InGaZnO4 (amorphous, quench rate = 270 K/ps), O atom (bonded to 1 In and 2 Ga; 3.91 Å from the defect) at an O vacancy holding two H (charge 0; as two H on metals; the missing O was bonded to 2 In, 1 Ga and 1 Zn; nearest metals Ga at 1.8 Å, In at 2.2 Å, In at 2.3 Å, Zn at 2.3 Å and In at 3.6 Å)
functional: DFT (r2SCAN)
remark: not checked against measurements; a learned potential made the glass; with the core hole its sign may differ
initial-state O 1s binding-energy shift (relative to its element's mean in the defect-free film): 0.74 eV
initial-state O 1s binding-energy shift (relative to the same atom without the defect): 0.10 eV